First-principles data

Crystal & System & Theory & Remark & Bond length d(Ni-H) [Å] & Shortest Ni–Si bond length [Å] & Largest bonded Ni–Si distance [Å] \\
\hline
bare Pnma-NiSi(010) (shortest cell edge along b) & surface Ni atom (bonded to H and 4 Si; 0.1 Å above the adsorbate-free surface's top heavy atom) beside reacted SiH2I2 (split into SiH2 (on Ni and Si), I (on Ni) and I (on Si)), areal coverage of 0.89 per square nanometer & r2SCAN+rVV10 & the thin slab distorts; the surface is metastable, as it has a lower form; other products may be lower & 1.73 & 2.26 & 2.37 \\